First-principles data

When NiCu4Al5 (0 1 0) (C2/m, #12) (ISPIN = 1) is calculated with DFT-r2SCAN, the surface energy is 1.57 J/m2. When Na2Cr3Hf4Si3O24 (P-1) is calculated with DFT-r2SCAN, the volume is 15.6 Å³/atom. When YIrSeS2 (Pnma, #62) is calculated with HSE06+D3, the electronic permittivity is 10.74, the lowest optical vibration at Γ is 64 cm⁻¹ and the highest vibration at Γ, with the longitudinal shift is 403 cm⁻¹. When BaBe11As2P6 (I-4m2, #119) is calculated with r²SCAN+rVV10, the volume is 14.6 Å³/atom. We ran r²SCAN+U on SrCu2O4 (Ibam, #72) and found that its bulk modulus is 54 GPa. When the (111) surface of MgZr4N6 (C2/m) is calculated with DFT-PBEsol, the surface energy is 1.48 J/m2. We ran DFT-r2SCAN on MgSi2O5 (Ccc2, #37) and found that its volume is 14.4 Å³/atom. When Ba6N2Se3 (R-3c) (temperature: 600, bands: hse06, carriers: holes, doping: 19) is calculated with perturbation theory (r²SCAN), the electronic permittivity, as AMSET was given it is 5.8. When Sc4ZrAu5 (P4/m, #83) is calculated with DFT-r2SCAN (remark: with spin-orbit coupling), the energy above competing phases is 37 meV/atom. When Fe3Co2Ir3 (R-3m, #166) is calculated with DFT-r2SCAN, the formation energy is -0.11 eV/atom. When AgZn2InTe4 (I-4) is calculated with r²SCAN+rVV10, the shear modulus is 19 GPa and the Young's modulus is 50 GPa. When K4Ca(CN2)3 (R-3m, #166) is calculated with DFT-HSE06, the calculated band gap is 4.46 eV.